Within rev-vdW-DF2//r2SCAN+rVV10, CNMe adsorbed on α-cristobalite SiO2(101) with 4.9 single silanols per nm² (molecularly adsorbed at 0.61 per nm²) (remark: the same calculation in r2SCAN+rVV10 missed its lab check) is found to have an E$_{slab}$+ads − E$_{slab}$ − E$_{ads}$,free of -0.63 eV. Within rev-vdW-DF2, butanal adsorbed on bare W(110) (molecularly adsorbed at 0.88 per nm²) (remark: the same calculation in r2SCAN+rVV10 missed its lab check) is found to have an E$_{slab}$+ads − E$_{slab}$ − E$_{ads}$,free of -2.38 eV.